DFT results

formula  space group  case  functional  theoretical bandgap [eV]
TiAl3O6  R3  -  rev-vdW-DF2  0.00
W$_2$MoTa  Pmmm, no. 47  -  vdW-DF  0.00
NiCoPd$_2$O$_4$  P2/m, no. 10  -  GGA-PBEsol  0.00
rhombohedral AlGaIn2O6  R3  -2% biaxial strain in the (0001) plane  PBE0@PBE  4.41